Compound; Symmetry; Case; Functional; Remark; Result
ferroelectric orthorhombic HfO2; -; silicon dopant on a hafnium site neighboring a tantalum dopant on a hafnium site (Si_Hf–Ta_Hf), charge -2, spin 1/2, about C1 symmetry, nucleus: Si with 3 O at 1.75 to 1.83 Å, part of the defect, 3.6 Å from the atom with the most spin; HSE06; "the electron may be partly the host's own; the isotropic part lacks core polarization"; "²⁹Si Fermi contact term 4.08 MHz; A_dip(²⁹Si) (A∥ = A_iso + 2A_dip) -0.29 MHz"
dehydrated amorphous SiO2 with strained, exposed Si sites and 1.4 free OH/nm²; -; "surface O atom (bonded to Si, and to Al of the adsorbate; 0.5 Å below the adsorbate-free surface's top heavy atom) beside the adsorbed product of the step O-H* + AlMe3 → O-AlMe2* + CH4, coverage 0.69 per nm²"; PBEsol ΔSCF on r²SCAN+rVV10 geometries; "its lab check passed, but had no case like this; one small patch, and a learned potential made the glass; the surface is metastable, as it has a lower form; the product may have lower forms"; "O 1s BE (vs. E_vac of the adsorbate-free surface, one-point calibration to experiment) 536.67 eV; O 1s core-level shift with respect to the substrate line -1.51 eV"
one Zn adatom at the A step of Al(111), the step with a square microfacet; -; -; transition-state theory on r²SCAN+rVV10; "this method missed its lab check on barriers; only a scale, as the barrier is under 3 kT"; single-path rate of adatom descent at the step via the hopping mechanism at 400 °C 1.3e+11 s⁻¹
amorphous InGaZnO_x (In/Ga/Zn molar ratio 4/1/1); -; "Ga atom (bonded to 4 O; 3.93 Å from the defect) at an O vacancy (charge 0; the missing O was bonded to 2 In, 1 Ga and 1 Zn; nearest metals Zn at 1.7 Å, Ga at 2.0 Å, In at 2.4 Å, In at 2.6 Å and Ga at 3.2 Å)"; r2SCAN; "such values missed their lab check; a learned potential made the glass"; "quadrupole interaction constant C_Q of the ⁷¹Ga nucleus 27.8 MHz; quadrupolar asymmetry 0.77"
4H-SiC; -; titanium dopant on a silicon site neighboring interstitial carbon (Ti_Si–C_i), 4H polytype, charge +1, spin 1/2, on the quasi-cubic site of Si, about Cs symmetry, nucleus: C with 1 C at 1.29 Å, 1 Si at 1.78 Å and 1 Ti at 2.07 Å, part of the defect, 1.29 Å from the atom with the most spin; r²SCAN on HSE06 geometries; "this charge is never the stable one; in a test radical the isotropic part was over 25% off the all-electron value"; "A_iso(¹³C) -2.04 MHz; anisotropic ¹³C HFC A_aniso (A∥ = A_iso + 2A_aniso) 16.0 MHz"
Ir; Fm-3m, cubic; Si_Ir–O_Ir pair (with O off-center), 108-site supercell, 1.70 Å apart, on lattice sites 2.72 Å apart, sharing no host neighbours, O beside 2 Ir; r2SCAN; -; "minimum O-Ir distance 2.03 Å; distance of the oxygen atom from its nominal lattice position 1.52 Å"
adsorbate-free GaN(10-10); -; "etch step *GaCl2 + Cl2(g) → *GaCl2-Cl + Cl (on 1 N), where Cl is shared with Ga (Cl2 splitting its Cl-Cl bond; once the site has reacted with 2 Cl2), 0.99 nm² cell"; HSE06-D3(BJ)//r²SCAN+rVV10; "the reference surface relaxed to a lower form; the saddle covers only a later part of the step; the site starts with other ligands than the equation's"; calculated HOMO–LUMO gap of the thin slab at the transition state, including surface states 2.27 eV
amorphous GaZnO_x (Ga/Zn = 5/1); -; "O atom (bonded to 3 Ga; to 3 Ga and 1 Zn without the defect; 3.06 Å from the defect) at an O vacancy (charge 0; the missing O was bonded to 2 Ga and 1 Zn; nearest metals Ga at 1.3 Å, Zn at 1.8 Å, Ga at 2.4 Å, Ga at 2.9 Å and Zn at 3.5 Å)"; r2SCAN; "not checked against measurements; a learned potential made the glass; with the core hole its sign may differ"; "initial-state contribution to the O 1s binding energy shift from the average over O atoms in the defect-free film 0.32 eV; defect-induced initial-state shift in the O 1s binding energy of the same atom -0.15 eV"